Simulation summary

dissociation of adsorbed cyclo[C(CCH3)CHCH(O)CHCH] into cyclo[C(CCH2)CHCH(O)CHCH]* and H* on Ru(10-11) / RPBE//rev-vdW-DF2 (remark: not checked against measurements) / reaction energy relative to isolated adsorbed species, without coadsorbate interactions: -0.13 eV